First-principles data

LAK ΔSCF on r2SCAN geometries predicts that an O atom (of a hydroxyl; neighbours Zn at 2.00 Å (which has 3 O), In at 2.14 Å (5 O); H at 0.963 Å; 0.96 Å from the defect) at interstitial H (charge -1; as a hydroxyl; nearest metals Zn at 2.6 Å, In at 2.7 Å, Ga at 3.4 Å, Ga at 3.5 Å and Zn at 3.6 Å) in amorphous InGaZnO4 of low density (5.24 g/cm³) (remark: a learned potential made the glass; metals trap two of the electrons, and in HSE06 such forms are almost never as stable as charge +1; includes a lasting rearrangement of the glass; without the cell's charged background, about 0.2 eV higher per unit of positive charge) has a ΔBE(O 1s) relative to the O mean in the defect-free film of 1.48 eV. HSE06 predicts that the Al_La–Sr_La center in hexagonal lanthana (P-3m1) (charge 0, spin 1/2, about C1 symmetry, nucleus: O with 5 La at 2.63 to 2.79 Å and 3 O at 2.74 to 2.98 Å, with the most spin) (remark: a lower, rearranged state exists) has a net p-electron spin within the atom's projector augmented-wave sphere of 0.664 electrons. HSE06 on r2SCAN geometries gives a Ga atom (bonded to 4 O; 3.94 Å from the defect) at interstitial H (charge +1; as a hydroxyl; nearest metals Ga at 2.4 Å, Zn at 2.5 Å, Zn at 2.5 Å, Zn at 2.7 Å and Zn at 2.7 Å) in amorphous Ga-Zn oxide (Ga:Zn = 1:2) (remark: such values missed their lab check; a learned potential made the glass; includes a lasting rearrangement of the glass) a quadrupole interaction constant C_Q of the ⁷¹Ga nucleus of 17.5 MHz. detailed balance with unit sticking on rev-vdW-DF2 predicts that CH3N(CH3)CH2CH2NCH2/NiAl(100) (Al-terminated) (remark: this method missed its lab check on binding energies) has a log10(kd/s⁻¹) for desorption at 200 °C of -15.2, a log10(kd/s⁻¹) for desorption at 300 °C of -9.0 and a log10(kd/s⁻¹) for desorption at 400 °C of -4.7. harmonic transition-state theory on optB88-vdW//rev-vdW-DF2 gives CH3 loss from Si(CH3)3(OC(CF3)(CHC(CF3)(O)))* to give Si(CH3)2(OC(CF3)(CHC(CF3)(O)))* and CH3* on Cu(111) (remark: the same calculation in rev-vdW-DF2 missed its lab check on barriers) a log10 of the rate constant of the forward reaction in s⁻¹ at 200 °C of -6.5, a log10 of the rate constant of the forward reaction in s⁻¹ at 300 °C of -3.1, a log10 of the rate constant of the forward reaction in s⁻¹ at 400 °C of -0.7, a lg(k_rev/s⁻¹) at 300 °C, site-normalised, unit coverages of 3.5 and a log10 of the reactive sticking probability at 300 °C of -14.0. r2SCAN+rVV10//rev-vdW-DF2 predicts that bond scission SiH3Cl* → SiH3* + Cl* on Ni/Si-terminated NiSi(111) bearing 1.9 coadsorbed dimethylaminopropoxide (dmap) per nm² (1.54 nm² cell, dmap: 1-dimethylamino-2-propoxide) (remark: not checked against measurements; the layer has a lower arrangement that the search missed) has a reaction energy E_rxn, non-interacting separate adsorbates of -1.15 eV. RPBE//rev-vdW-DF2 gives the reaction MoBr4(g) + 4 SiH3Cl(g) → MoSi2(s) + SiBr4(g) + SiCl4(g) + 6 H2(g) (remark: this method missed its lab check, putting depositions too far uphill) a reaction energy (electronic) of -3.01 eV, a ΔrG at 200 °C, pi = 1 bar for every gas of -4.10 eV, a ΔrG at 300 °C, pi = 1 bar for every gas of -4.29 eV and a ΔrG at 400 °C, pi = 1 bar for every gas of -4.49 eV. r2SCAN+rVV10//rev-vdW-DF2 gives the reaction Ta(N(CH3)2)5(NH2)* + H* → Ta(N(CH3)2)4(NH2)* + HN(CH3)2* on N-terminated ε-TaN(10-11) (remark: the same calculation in rev-vdW-DF2 missed its lab check; only an estimate, as no saddle converged) an activation energy relative to the separately adsorbed reactants of 0.57 eV. rev-vdW-DF2 gives the band of the antisymmetric N-H stretch of hydrogen-bonded NH2 bonded to Hf and Si (one mode per cell) at the reacting site before the step N-HfCl3* + N2H4 → N-HfCl2(NHNH2)* + HCl (earlier: HfCl4 binds at N-H and loses Cl as HCl) on β-Si3N4(0001) with surface densities of 6.0 nm⁻² for NH2 and 6.0 nm⁻² for NH (slab model with a cell area of 1.5 nm²) (remark: such values missed their lab check in r2SCAN+rVV10) a harmonic frequency of 3352 cm-1. transition-state theory on RPBE with r2SCAN+rVV10's prefactor gives a single Al adatom at a B step (with a triangular microfacet), with Ta in every second site of its edge, of Al(111) (remark: the same calculation in r2SCAN+rVV10 missed its lab check on barriers; the added element's arrangement is assumed) a hop-over (roll-over) step-descent rate per path at 25 °C of 2e+09 s⁻¹, a hop-over (roll-over) step-descent rate per path at 100 °C of 8.4e+09 s⁻¹, a hop-over (roll-over) step-descent rate per path at 250 °C of 4.4e+10 s⁻¹ and a hop-over (roll-over) step-descent rate per path at 400 °C of 1.1e+11 s⁻¹. LAK ΔSCF on r2SCAN geometries predicts that an N atom (bonded to 4 Ti at 1.97 to 2.23 Å and 1 La at 2.36 Å; bonded to the added La; in the electrode's outer plane) at La on Ti's site (1.0 Å outside the electrode's outer plane) in a stack of metal-insulator-metal stack of monoclinic (010) HfO2 with (001) TiN electrodes (remark: atoms' shifts narrowly missed their lab check; one small model of the interface; the stack has a lower, rebuilt form; includes a wider rearrangement of the stack) has a N 1s core-electron binding energy (CEBE) from the Fermi level, with one-line calibration to experiment of 396.17 eV and a N 1s core-level shift relative to the mean binding energy inside the defect-free electrode of -0.80 eV. PBE0-D3(BJ)//ωB97X-D3(BJ) gives the protolytic ligand exchange Ir(Me-amd)(CO)2 + HI → IrI(CO)2 + HMe-amd in the gas phase (HMe-amd: N,N'-dimethylacetamidine, Me-amd: N,N'-dimethylacetamidinate) (remark: the same calculation in ωB97M-V missed its lab check on transition metals' reaction enthalpies) a heat of reaction ΔH at 298 K of 42.3 kJ mol⁻¹.